Computed values

PBEsol on HSE06 geometries predicts that As on Al's site in α-Al2O3 (R-3c) (charge -1, spin 1/2, about C3 symmetry, nucleus: Al with 6 O at 1.79 to 1.99 Å, 3.94 Å from the atom with the most spin, mean of 3 alike) (remark: the isotropic part lacks core polarization) has an isotropic ²⁷Al hyperfine coupling a of 2.47 MHz and an axial ²⁷Al hyperfine coupling b (A∥ = a + 2b) of 0.42 MHz.